Calculated properties

## hexagonal Y$_{3}$MnAl$_{3}$Ge$_{2}$ (P$\bar{6}$2m, no. 189), point defect V$_{Y}$[0], 27-atom supercell, referenced to the pure elements
HSE06 results
remark: not the ground state; doubtful: it includes the strain energy of another functional's geometry
defect formation enthalpy ΔH$_{f}$: 2.93 eV

## IrCu2Al9 (P4/mmm), neutral Ir vacancy, 48-atom cell, from the pure elements
r²SCAN results
defect formation enthalpy ΔH$_{f}$: 2.78 eV

## Hf4NiAl (I422), neutral Al-on-Ni antisite, 24-atom cell, from the pure elements
r²SCAN results
defect formation enthalpy ΔH$_{f}$: 0.04 eV

## trigonal GaAl$_{5}$As$_{5}$Sb (P3m1, no. 156), point defect Al$_{Ga}$[0], 48-atom supercell, referenced to the pure elements
r²SCAN results
defect formation enthalpy ΔH$_{f}$: -0.30 eV